[r²SCAN] Sn2S3 (ditin trisulfide), 2D form: electron affinity = 4.6 eV
[HISS] KBaSb(110) surface [F-43m], 8.6 Å thick layer: electron affinity = 2.2 eV
[EV93] RbCl3(100) surface [P-1], 11.0 Å thick layer: electron affinity = 4.2 eV
[sX-LDA] RbBS2, thin (11-20)-oriented layer, roughly 8 angstroms thick: electron affinity = 1.3 eV
[r²SCAN] Si2CSn(100) surface [Fmm2], 5.5 Å thick layer: electron affinity = 4.6 eV
[r²SCAN] BaH2TeO2F4 [Pmn21], (100) surface, 8.2 Å film: electron affinity = 1.8 eV
[MGGAC] ScBi2SbTe6 [Pm], 2D form, 2L (remark: doubtful): electron affinity = 4.8 eV
[optPBE-vdW] MgPb4Se5(110) surface [C2/m], 12.0 Å thick layer: electron affinity = 3.6 eV
[HSE06] ordered AlAs0.5Sb0.5(010) surface [Pmc21], 21.7 Å thick layer: electron affinity = 3.9 eV
[HISS] ordered SrS0.2Se0.8(100) surface [I4/mmm], 8.7 Å thick layer: electron affinity = 1.9 eV
[PBEsol] In2Ga2S3Se, sheet (remark: doubtful): electron affinity = 4.3 eV
[LDA] In2S3 (diindium trisulfide) [Cmc21], 2D form, 2L: electron affinity = 5.3 eV
[sX-LDA] RhAsS(001) surface [P213], 14.4 Å thick layer: electron affinity = 4.9 eV
[HSE06] AgIn2AsSe2(100) surface [I-4m2], 4.3 Å thick layer: electron affinity = 4.0 eV
[HSE06] ordered In0.75Al0.25As(11-20) surface [P3m1], 10.5 Å thick layer: electron affinity = 3.8 eV
[r2SCAN+rVV10] clinopyroxene LiFeSi2O6(001) surface [C2/c], 9.9 Å thick layer (remark: not the ground state): electron affinity = 6.2 eV
[r2SCAN+rVV10] HgPb2Br4(110) surface [C2/m], 12.7 Å thick layer: electron affinity = 3.9 eV
[PBEsol] CsVO3 (cesium vanadium trioxide) [Pbcm], (010) slab, 12.1 Å thick layer: electron affinity = 3.0 eV
[rev-vdW-DF2] ordered In0.5Ga0.5S [P63mc], 2D form, 1L (remark: doubtful): electron affinity = 4.8 eV
[BLYP] Sr2BiI, (11-20) film, about 10 Å thick (on the ordered crystal's own axes), with As for the outermost Bi: electron affinity = 1.4 eV
[PBEsol] AgInZrTe3 [P21/m], (010) surface, 8.2 Å film: electron affinity = 4.3 eV
[revTPSS] BSe (boron monoselenide) [Fmm2], 2D form, 2L (remark: doubtful: the result may owe much to the strain of another method's geometry): electron affinity = 3.1 eV
[r²SCAN] MgCd2Hg2Te5 [Imm2], (010) surface, 9.2 Å film: electron affinity = 4.0 eV
[r2SCAN+D3(BJ)+SOC] perovskite strontium hafnium sulfide(100) surface [Pnma], 10.6 Å thick layer: electron affinity = 4.4 eV